Calculated properties

Formula & Theory & Relative energy (starting structure = 0) [eV] \\
\hline
Si: silicon with 3 Cu added and 1 Si removed, in charge state +1, structure 7ec893 & r²SCAN & -1.45 \\